Calculations on an ordered alloy with Ge on 1 of 8 Al sites in AlN (P63mc) (wurtzite structure, neutral Al7GeN8 cell of symmetry P3m1, in shear on (10-10) along [-12-10], other stresses relaxed) with HSE06 on r²SCAN geometries (remark: not checked against measurements; earlier instabilities weren't tested) yield a τ_ideal (est. at r2SCAN γ_peak) of 17.1 GPa.